[DFT-r2SCAN] CaLa2Pd4Ga3 [P-4m2]: L* = 75, a* = -3, b* = 8, chroma C* = 9
[DFT-r2SCAN] Pt7Zn [Fm-3m]: L* = 88, a* = 2, b* = 7, chroma C* = 7
[r²SCAN+rVV10] La2NTe [P4/nmm]: L* = 49, a* = -1, b* = -12, chroma C* = 12
[DFT-r2SCAN] Al5AuRu4 [P4/mmm, No. 123]: L* = 70, a* = -3, b* = -1, chroma C* = 3
[DFT-r2SCAN] VTiB3 [Cmcm, No. 63]: L* = 78, a* = 1, b* = 3, chroma C* = 3
[DFT-r2SCAN] Sn3Ni2Y2 [Cmcm, No. 63]: L* = 74, a* = 2, b* = 1, chroma C* = 3
[DFT-r2SCAN] GaMgNd [P-62m, No. 189]: L* = 82, a* = -4, b* = 7, chroma C* = 8
[DFT-r2SCAN] Ir2Zr3Si3 [Cmcm, No. 63]: L* = 74, a* = 1, b* = -1, chroma C* = 1
[r²SCAN+rVV10] La4As3S [Cmmm, No. 65]: L* = 62, a* = 1, b* = 1, chroma C* = 1
[DFT-r2SCAN] In4Au4Mg3 [Immm, No. 71]: L* = 92, a* = 0.00, b* = 4, chroma C* = 4
[DFT-r2SCAN] Al2AgFe [P4/mmm, No. 123]: L* = 73, a* = 6, b* = -3, chroma C* = 6
[DFT-r2SCAN] Zr5CP3 [P6_3/mcm, No. 193]: L* = 78, a* = -1, b* = 6, chroma C* = 6
[r²SCAN+rVV10] Y8SiBi3Te4 [R-3m, No. 166]: L* = 66, a* = -2, b* = 5, chroma C* = 5
[DFT-r2SCAN] Al8CuZr2 [P4/mmm, No. 123]: L* = 76, a* = 4, b* = -2, chroma C* = 4
[DFT-r2SCAN] Zn [P6_3/mmc, No. 194]: L* = 92, a* = -2, b* = -3, chroma C* = 4
[DFT-r2SCAN] AlBaGe [P-6m2, No. 187]: L* = 70, a* = -2, b* = 8, chroma C* = 9